Calculated properties

[r2SCAN ΔSCF on r2SCAN+rVV10 geometries] α-cristobalite SiO2(101) with 2.4 OSiMe3 and 2.4 OH per nm², O atom (in a molecule with no bond to the surface; bonded to H and C; accepting an H bond from O, donating an H bond to O) of intact adsorbed iPrOH, coverage 0.61 per nm² (remark: its lab check passed, but had no case like this; one of several forms of this termination): O 1s core ionization energy (relative to the vacuum level of the surface with no adsorbate, calibrated using one experimental peak) = 537.47 eV, O 1s CLS relative to the substrate component = 0.20 eV, initial-state O 1s chemical shift referenced to the substrate signal = 0.08 eV, final-state term of ΔEB(O 1s) relative to the substrate peak = 0.12 eV
[r2SCAN ΔSCF on r2SCAN+rVV10 geometries] hydroxylated monoclinic ZrO2(-111), with 4.5 bridging OH per nm², surface O atom (bonded to 2 Zr, and to Hf of the adsorbate; 0.3 Å below the adsorbate-free surface's top heavy atom) beside the adsorbed product of the step O-H* + HfCl4 → O-HfCl3* + HCl, coverage 0.75 per nm² (remark: its lab check passed, but had no case like this; the product may have lower forms): O 1s core ionization energy (relative to the vacuum level of the surface with no adsorbate, calibrated using one experimental peak) = 534.39 eV, O 1s CLS relative to the substrate component = -0.27 eV, initial-state O 1s chemical shift referenced to the substrate signal = -0.29 eV, final-state term of ΔEB(O 1s) relative to the substrate peak = 0.02 eV
[PBEsol ΔSCF on r2SCAN+rVV10 geometries] gaseous acetone, O atom (bonded to C), isolated, in vacuum: O 1s XPS binding energy on the vacuum scale with single-line experimental calibration = 537.88 eV, O 1s binding energy shift relative to O bonded to 2 H in gas-phase H2O = -2.02 eV
[PBEsol ΔSCF on r2SCAN+rVV10 geometries] bare Cu(111), O atom (in C3H9GeO3; bonded to C and Ge, and to Cu of the surface; one of 2 alike) of reacted Ge(OMe)4 (split into C3H9GeO3 (on Cu) and CH3O (on Cu)), coverage 1.14 per nm² (remark: its lab check passed, but had no case like this; other products may be lower): binding energy Eb of the oxygen 1s level with respect to the Fermi energy after calibration to one experimental line = 531.47 eV